Simulation summary

gaseous SeS2⁻ (doublet, anion of: selenium disulfide) was studied in ωB97X-D3(BJ), where its Se-S distance (center to ligand) equals 2.105 Å and its S-Se-S angle equals 112 degrees.